Formula  Space group  Case  Theory  Result
Ge3ZrTi2O9  No. 123  -  r²SCAN  volume 12 Å³/atom
wurtzite InN  No. 186  under uniaxial strain of -1% in the [0001] direction  GFN1-xTB (tight binding)  lowest optical phonon at the zone centre (negative if imaginary) 67.10 cm⁻¹
WReO6  No. 123  -  PET-OMat-S (machine-learned potential)  elastic constant C44 83.94 GPa
La2O3  No. 164  cell parameters taken from Y2O3  GGA-PBEsol  mean distance to the nearest neighbour 2.275 Å; mean distance from the La site to its 7 nearest neighbours 2.358 Å